Within DD-r2SCAN, the As_Ge-v_Ge associate in diamond-cubic Ge (space group Fd-3m) (net spin 0 μB at charge -1 and 1 μB at charge -2) (remark: the spin is unsure; depends on the cell's size) is found to have a charge-state transition level (-1/-2) referenced to the VBM of 0.36 eV and a charge-state transition level (-1/-2) under the CBM of 0.34 eV.
Within HISS, Sr on Al's site in wurtzite AlN (space group P63mc) (net spin 2 μB at charge +1 and 1 μB at charge 0) (remark: this method missed its lab check) is found to have a charge-state transition level (+1/0) referenced to the VBM of 1.19 eV and a charge-state transition level (+1/0) under the CBM of 5.43 eV.
Within HSE06, the Zn_Si-C_i associate in diamond cubic Si (space group Fd-3m) (net spin 0 μB at charge 0 and 1 μB at charge -1, in a metastable form at charge 0) (remark: the same atoms are lower as another defect) is found to have a charge-state transition level (0/-1) referenced to the VBM of 0.56 eV and a charge-state transition level (0/-1) under the CBM of 0.58 eV.
Bi_Mg in MgO (space group Fm-3m) was studied in DD-RSH-CAM (remark: spin-orbit coupling matters here, and is left out; a charge may not be stable; the host's gap may be too wide), where its charge-state transition level (-1/-2) referenced to the VBM equals 7.77 eV, its charge-state transition level (-1/-2) under the CBM equals 0.75 eV, its charge-state transition level (-2/-3) referenced to the VBM equals 7.96 eV and its charge-state transition level (-2/-3) under the CBM equals 0.57 eV.
Within DD-r2SCAN, the N_O-v_O associate in monoclinic HfO2 (space group P2_1/c) (on the O site with 4 Hf neighbours at a mean 2.20 Å and the O site with 4 Hf neighbours at a mean 2.20 Å, net spin 0 μB at charge -1 and 1 μB at charge -2, in a metastable form at charge -2) (remark: the pair isn't bound at some charges) is found to have a charge-state transition level (-1/-2) referenced to the VBM of 6.14 eV and a charge-state transition level (-1/-2) under the CBM of 0.44 eV.
Within r2SCAN, the Sc_Hf-v_O associate in HfZrO4 (space group Pc) (an ordered alloy, in its lowest form at each charge) (remark: its two charges lie on unlike sites or axes; not checked against measurements) is found to have a charge-state transition level (0/-1) referenced to the VBM of 3.49 eV, a pressure dependence of the (0/-1) level above EV, d(ET − EV)/dP of -6 meV/GPa and a pressure coefficient of the (0/-1) transition level relative to the conduction band, as depth below the CBM of 19 meV/GPa.
Within r2SCAN with HSE06 band edges, Ni_In in InAlP2 (space group P-4m2) (remark: not converged with the cell's size; less sure for a partly filled d or f shell; a charge may not be stable; this method missed its lab check) is found to have a charge-state transition level (+1/0) referenced to the VBM of 0.05 eV and a charge-state transition level (+1/0) under the CBM of 2.21 eV.
free-standing 1T-PtSe2 monolayer with Ni replacing Pt beside a V_Se was studied in r2SCAN+rVV10 (remark: such values missed their lab check), where its charge-state transition level (+1/0) referenced to the VBM equals 0.07 eV, its charge-state transition level (+1/0) under the CBM equals 1.50 eV, its absolute (+1/0) transition level (vacuum level = 0) equals -5.88 eV, its charge-state transition level (0/-1) referenced to the VBM equals 1.17 eV, its charge-state transition level (0/-1) under the CBM equals 0.40 eV and its absolute (0/-1) transition level (vacuum level = 0) equals -4.78 eV.
Cr_Al in Al7BN8 (space group Cm) (an ordered alloy, on the 4b site with 4 N neighbours at a mean 1.90 Å) was studied in r2SCAN with HSE06 band edges (remark: less sure for a partly filled d or f shell; the host's gap may be too narrow; this method missed its lab check), where its charge-state transition level (-1/-2) referenced to the VBM equals 4.56 eV and its charge-state transition level (-1/-2) under the CBM equals 0.52 eV.
The N_As-H_i associate in zinc-blende GaAs (net spin 0 μB at charge +1 and 1 μB at charge 0) was studied in HISS (remark: this method missed its lab check), where its charge-state transition level (+1/0) referenced to the VBM equals 1.19 eV and its charge-state transition level (+1/0) under the CBM equals 0.53 eV.
Pd on Al's site in ScAl7N8 (space group Cm) (an ordered alloy, on the 2a site with 4 N neighbours at a mean 1.91 Å) was studied in G0W0@r2SCAN + r2SCAN relaxation energies (remark: less sure for a partly filled d or f shell; an unsure finite-size correction; the host's gap may be too narrow; not converged with the cell's size; not checked against measurements), where its charge-state transition level (-2/-3) referenced to the VBM equals 4.54 eV.
Within HSE06, interstitial Fe in Dy2O3 (space group Ia-3) (remark: a lower state may be missing; less sure for a partly filled d or f shell; the host's gap may be too narrow; this method missed its lab check) is found to have a charge-state transition level (+3/+2) referenced to the VBM of 1.72 eV, a charge-state transition level (+3/+2) under the CBM of 3.74 eV, a charge-state transition level (+2/+1) referenced to the VBM of 3.04 eV, a charge-state transition level (+2/+1) under the CBM of 2.42 eV, a charge-state transition level (+1/0) referenced to the VBM of 4.88 eV and a charge-state transition level (+1/0) under the CBM of 0.58 eV.
Ti_i in Si2CN4 (space group Aea2) was studied in HSE06 (remark: a lower state may be missing; less sure for a partly filled d or f shell; a charge may not be stable; the host's gap may be too narrow; this method missed its lab check), where its charge-state transition level (0/-1) referenced to the VBM equals 3.89 eV, its charge-state transition level (0/-1) under the CBM equals 1.90 eV, its charge-state transition level (-1/-2) referenced to the VBM equals 4.10 eV and its charge-state transition level (-1/-2) under the CBM equals 1.68 eV.
Within r2SCAN, the As_N-B_Ga associate in wurtzite GaN (space group P6_3mc) (net spin 1 μB at charge +1 and 0 μB at charge 0) (remark: this method missed its lab check) is found to have a charge-state transition level (+1/0) referenced to the VBM of 0.23 eV and a charge-state transition level (+1/0) under the CBM of 2.13 eV.
Within DD-r2SCAN, Cl on O's site in monoclinic ZrO2 (space group P21/c) (on the O site with 3 Zr neighbours at a mean 2.09 Å, net spin 1 μB at charge +2 and 0 μB at charge +1) (remark: one charge is never the lowest (negative U); the host itself traps this carrier about as well) is found to have a charge-state transition level (+2/+1) referenced to the VBM of 0.81 eV and a charge-state transition level (+2/+1) under the CBM of 5.20 eV.
The As_Si-H_i associate in 4H-SiC (on the quasi-cubic site of Si, net spin 0 μB at charge +2 and 1 μB at charge +1, in a metastable form at charge +2) was studied in r2SCAN (remark: one charge is never the lowest (negative U); the pair isn't bound at some charges; this method missed its lab check), where its charge-state transition level (+2/+1) referenced to the VBM equals 1.25 eV and its charge-state transition level (+2/+1) under the CBM equals 1.36 eV.
Within r2SCAN, the C_N-H_i associate in β-Si3N4 (on the N site with 3 Si neighbours at a mean 1.73 Å, net spin 0 μB at charge +2 and 1 μB at charge +1, in a metastable form at charge +1) (remark: one charge is never the lowest (negative U); the pair isn't bound at some charges; one charge would lose its carrier to a band; this method missed its lab check) is found to have a charge-state transition level (+2/+1) referenced to the VBM of -0.39 eV and a charge-state transition level (+2/+1) under the CBM of 5.38 eV.
Ru on Ga's site in Ga3AlP4 (space group P-43m) (an ordered alloy) was studied in r2SCAN with HSE06 band edges (remark: less sure for a partly filled d or f shell; a charge may not be stable), where its charge-state transition level (-1/-2) referenced to the VBM equals 2.04 eV and its charge-state transition level (-1/-2) under the CBM equals 0.25 eV.
Within HSE06 + a hydrogenic model with r2SCAN's band mass, Ca_Bi in BiSbTe3 (space group P2/m) (an ordered alloy) (remark: an unsure finite-size correction; spin-orbit coupling matters here, and is left out; this method missed its lab check) is found to have a charge-state transition level (0/-1) referenced to the VBM of 0.00 eV and a charge-state transition level (0/-1) under the CBM of 0.63 eV.
B_i in quartz (SiO2) (space group P3_221) (net spin 1 μB at charge 0 and 0 μB at charge -1, in a metastable form at charge 0) was studied in r2SCAN (remark: one charge is never the lowest (negative U); this method missed its lab check), where its charge-state transition level (0/-1) referenced to the VBM equals 3.61 eV and its charge-state transition level (0/-1) under the CBM equals 2.99 eV.
interstitial O in non-crystalline InGaZnO4 (at a site where it rests at charge 0 as a peroxide ion, with O bonded to Ga at 1.86 Å, and O bonded to Zn at 2.01 Å, In at 2.15 Å) was studied in HSE06 (remark: a learned potential made the glass; not checked against measurements, and a related check on crystals missed; one site in one model; includes a lasting rearrangement of the glass), where its charge-state transition level (0/-2) referenced to the VBM equals 1.45 eV.
Pt_C in cubic diamond (C) (net spin 0 μB at charge 0 and 1 μB at charge -1, in a metastable form at charge -1) was studied in HISS (remark: the spin is unsure; this method missed its lab check), where its charge-state transition level (0/-1) referenced to the VBM equals 4.37 eV and its charge-state transition level (0/-1) under the CBM equals 1.65 eV.
Within r2SCAN with HSE06 band edges, Se_O in zircon (ZrSiO4) (remark: an unsure finite-size correction; the host's gap may be too narrow) is found to have a charge-state transition level (+4/+3) referenced to the VBM of 1.90 eV and a charge-state transition level (+4/+3) under the CBM of 4.54 eV.
The v_Ga-H_i associate in beta-Ga2O3 (on the Ga site with 4 O neighbours at a mean 1.84 Å, net spin 2 μB at charge 0 and 1 μB at charge -1, in a metastable form at charge 0) was studied in r2SCAN (remark: one charge is never the lowest (negative U); the spin is unsure; this method missed its lab check), where its charge-state transition level (0/-1) referenced to the VBM equals 0.35 eV and its charge-state transition level (0/-1) under the CBM equals 2.67 eV.